DFT results

Crystal  Space group  Functional  Remark  Result
SiGe3S4Se4  Imm2  rev-vdW-DF2  doubtful  directionally averaged hole effective mass (harmonic mean) 1.015 mₑ
SnSi3O8  Pmmm  GGA-PBEsol  -  directionally averaged hole effective mass (harmonic mean) 1.363 mₑ; shear modulus (VRH average) 153.7 GPa; Hill Young's modulus E_H 384.8 GPa; Poisson's ratio (Hill) 0.252; isotropic aggregate V_P 9.524 km/s
Rb2LaYTe4  P2/m  vdW-DF-cx  -  directionally averaged hole effective mass (harmonic mean) 0.395 mₑ
Mg4KAs3  P4/mmm  MGGAC  -  directionally averaged hole effective mass (harmonic mean) 0.711 mₑ